Calculated properties

* α-Al2O3 (R-3c), N on O's site next to interstitial Cu, charge 0, C1 symmetry: DFT-r2SCAN ⟨d(N–Al)⟩ over 2 Al neighbors of the defect N 1.868 Å, total magnetic moment (spin contribution) 0 Bohr magnetons